{"compound": "isolated slab with 6 metal-atom layers built from bulk ferroelectric Pca21 HfO2 in the (001) orientation", "system": "polar c axis, 2 HCl adsorbed on each surface per 26 Å² cell, surfaces labeled by the as-cut polarization", "method": "one-shot HSE06 on r²SCAN+rVV10 orbitals and geometries", "remark": "not checked against measurements; the film left that phase as it relaxed, and what it became depends on the search; sensitive to the arrangement of H; the k-mesh can miss a band edge", "ionization potential E_vac − E_VBM at the positively polarized surface [eV]": 8.59, "ionization potential of the negatively polarized surface [eV]": 8.61, "electron affinity χ of the positively poled surface [eV]": 3.41, "EA of the negatively polarized surface [eV]": 3.42, "calculated band gap Eg (counting any surface states) [eV]": 5.19}
{"compound": "freestanding (110)-oriented tetragonal ZrO2 (P42/nmc) thin film with a thickness of 4 cation layers", "system": "hkl relative to a 3.6 Å × 3.6 Å × 5.2 Å cell, unpassivated, symmetry enforced", "method": "r²SCAN+rVV10", "remark": "the same calculation in HSE06 missed its lab check; keeps its phase only while its symmetry is held; the k-mesh can miss a band edge", "bulk-referenced ionization potential (average of the two surfaces) [eV]": 8.17}
{"compound": "substrate-free Hf0.5Zr0.5O2 film 12 cation layers thick, cut parallel to the (-101) plane of the monoclinic P21/c crystal", "system": "layered order with Hf and Zr each on every other plane, no surface passivation", "method": "r²SCAN+rVV10", "remark": "the same calculation in HSE06 missed its lab check; the k-mesh can miss a band edge", "bulk-referenced ionization potential (average of the two surfaces) [eV]": 6.88}
{"compound": "freestanding (100)-oriented brookite (Pbca) TiO2 film 6 cation layers thick", "system": "3 adsorbed HF per face per 28 Å² surface unit cell, indices based on a 9.2 × 5.4 × 5.1 Å unit cell", "method": "one-shot HSE06 on r²SCAN+rVV10 orbitals and geometries", "remark": "this method missed its lab check; some molecules are loosely bound and turn easily; sensitive to the arrangement of H; the k-mesh can miss a band edge", "bulk-referenced ionization potential (average of the two surfaces) [eV]": 8.68}
{"compound": "substrate-free film of 10 cation planes cut parallel to (110) from a halite-type MgO crystal (Fm-3m)", "system": "2×2 cell, with 1 × (O replaced by 2 F) on each face per 50 Å² cell", "method": "one-shot HSE06 on r²SCAN+rVV10 orbitals and geometries", "remark": "this method missed its lab check; the k-mesh can miss a band edge", "bulk-referenced ionization potential (average of the two surfaces) [eV]": 7.55}